Calculated properties

crystal, symmetry, functional, hole effective mass (harmonic mean over directions) [m_e]
Ca₂Sr₂As₂O, "Cmm2, no. 35", GGA-PBEsol, 0.340